DFT results

Na3Tl3CaBr8 (R-3m) was studied in r2SCAN+rVV10, where its effective mass of holes in the a–b plane equals 2.1 m0 and its c-axis hole mass m_h,c equals 0.39 m0. Cu11Mg4O15 (Pm, #6) was studied in DFT-r2SCAN, where its hole eff. mass (b direction) equals 0.55 m0. Cu3(TeO3)2Cl2 (C2/m, #12) was studied in r2SCAN+rVV10, where its hole eff. mass (b direction) equals 1.4 m0, its hole effective mass at 6° from the normal to the ab plane equals 3.2 m0 and its hole effective mass at 6° from the a axis equals 5.8 m0. Li2SrZnF6 (R3, #146) was studied in DFT-r2SCAN, where its effective mass of holes in the a–b plane equals 24 m0 and its c-axis hole mass m_h,c equals 18 m0. Na3Cr3SnSe8 (R-3m, #166) was studied in DFT-r2SCAN, where its effective mass of holes in the a–b plane equals 1.0 m0 and its c-axis hole mass m_h,c equals 4.4 m0. Within DFT-r2SCAN, Cs3SbBr2F6 (C2/m, #12) is found to have a c-axis hole mass m_h,c of 4.0 m0, a hole eff. mass (b direction) of 4.4 m0 and a hole effective mass along the a axis of 48 m0. Within r2SCAN+rVV10, RbTl2HoCl6 (R3, #146) is found to have an effective mass of holes in the a–b plane of 3.9 m0 and a c-axis hole mass m_h,c of 3.9 m0. CaIrF6 (R-3, #148) was studied in DFT-r2SCAN, where its effective mass of holes in the a–b plane equals 14 m0 and its c-axis hole mass m_h,c equals 12 m0. RbBe2B2O4(BO3) (Pmn21, #31) was studied in DFT-r2SCAN, where its hole effective mass along the a axis equals 7.1 m0 and its c-axis hole mass m_h,c equals 40 m0. Cs4NpS4 (I-42m) was studied in r2SCAN+rVV10, where its effective mass of holes in the a–b plane equals 34 m0. PbPu(HF2)2F4 (C2/m) was studied in DFT-r2SCAN, where its c-axis hole mass m_h,c equals 1.6 m0 and its hole eff. mass (b direction) equals 14 m0. Rb2GdYO4 (P-3m1) was studied in DFT-r2SCAN, where its effective mass of holes in the a–b plane equals 2.8 m0. BaLa4Co5O15 (P-1, #2) was studied in r2SCAN+U, where its hole effective mass at 35° from the normal to the bc plane equals 0.46 m0, its hole effective mass at 21° from [110] equals 1.6 m0 and its hole mass 18° off the c-axis equals 2.1 m0. Within r2SCAN+rVV10, Ba2HfSe2S2 (I4/mmm, #139) is found to have an effective mass of holes in the a–b plane of 1.6 m0 and a c-axis hole mass m_h,c of 0.47 m0. MgBr2·4H2O (P21/c, #14) was studied in r2SCAN+rVV10, where its c-axis hole mass m_h,c equals 1.0 m0, its hole eff. mass (b direction) equals 5.0 m0 and its effective mass of holes normal to the (100) plane equals 9.9 m0. Within r2SCAN+rVV10, RbLi2AcBr6 (R-3) is found to have an effective mass of holes in the a–b plane of 3.3 m0. TlVO2(SO4)·3H2O (P21, #4) was studied in DFT-r2SCAN, where its hole mass 18° off the c-axis equals 4.5 m0, its hole eff. mass (b direction) equals 11 m0 and its hole effective mass at 18° from the normal to the bc plane equals 33 m0. Na2MoCl6 (R-3, #148) was studied in r2SCAN+U+rVV10, where its effective mass of holes in the a–b plane equals 3.2 m0 and its c-axis hole mass m_h,c equals 5.0 m0. In2GeI8 (C2/m) was studied in r2SCAN+rVV10, where its hole eff. mass (b direction) equals 1.2 m0, its hole effective mass at 4° from [10−1] equals 1.5 m0 and its hole effective mass at 29° from the normal to the ab plane equals 1.7 m0. Within DFT-r2SCAN, LaYO3 (C2) is found to have a hole mass 11° off the c-axis of 2.8 m0, a hole effective mass at 11° from the normal to the bc plane of 5.0 m0 and a hole eff. mass (b direction) of 5.7 m0. Within DFT-r2SCAN, YCmS3 (Cmcm) is found to have a c-axis hole mass m_h,c of 0.37 m0, a hole eff. mass (b direction) of 1.6 m0 and a hole effective mass along the a axis of 1.7 m0. Within r2SCAN+rVV10, CH10AlFN2O6P2 (Cmcm, #63) is found to have a c-axis hole mass m_h,c of 8.3 m0, a hole effective mass along the a axis of 10 m0 and a hole eff. mass (b direction) of 22 m0. Within r2SCAN+rVV10, C9H11Cu2N15 (P-1, #2) is found to have a hole effective mass at 21° from [1−1−1] of 3.2 m0, a hole effective mass at 18° from [101] of 5.0 m0 and a m_h* (22° from b) of 23 m0. Within r2SCAN+rVV10, LaCuSnTeSe2 (Cmcm) is found to have a hole effective mass along the a axis of 0.42 m0, a hole eff. mass (b direction) of 1.3 m0 and a c-axis hole mass m_h,c of 2.1 m0.